Crystal, Space group, Method, Elastic constant C33 [GPa], Elastic constant C44 [GPa], Poisson's ratio (Hill average), Longitudinal speed of sound in a polycrystal [km/s], Transverse speed of sound in a polycrystal [km/s], Elastic Debye temperature [K]
ZrNbZn₆, "P4/mmm, no. 123", GGA-PBEsol, 178.3, 87.83, 0.279, 5.160, 2.859, 382.0
Cs₂SeI₄, "I4/mmm, no. 139", GGA-PBEsol, 13.72, 5.59, 0.251, 1.847, 1.066, 95.89